Calculated properties

crystal & case & method & E_HOMO − E_vac (atom side) [eV] & E_LUMO vs. vacuum level on the side with the atom [eV] \\
\hline
one Zr atom on a substrate-free 1T-PtSe2 single layer with an isolated Se vacancy in the upper atomic plane of Se & at its adsorption site for approach from above, sheet supercell of 47 atoms & HSE06+rVV10 on r²SCAN+rVV10 geometries & -5.72 & -3.93 \\
lone copper atom on a free-standing one-layer 1H-WSe2 membrane with a small pore of two neighbouring missing Se columns & adsorption site, 77-atom periodic sheet & r²SCAN+rVV10 & -5.00 & -4.60 \\